{"formula": "(110) B3 MgO surface", "case": "8.2 Å film", "xc": "rigid-ion Morse (force field)", "surface energy σ [J/m2]": 1.28, "measured": "MgO (Fm-3m): mean surface energy = 1 J/m² (298 K)"}
{"formula": "(110) monoclinic Ge2In2O7 surface", "case": "5.3 Å film", "xc": "MACE-MPA-0 (machine-learned potential)", "surface energy σ [J/m2]": 0.79}
{"formula": "(100) AlB2N3 surface", "sg": "I-4m2", "case": "5.4 Å film", "xc": "DFT-PBEsol", "surface energy σ [J/m2]": 0.95}
{"formula": "(11-20) Al2Si2Sr surface", "sg": "P-3m1", "case": "4.2 Å film", "xc": "DFT-PBEsol", "surface energy σ [J/m2]": 0.89}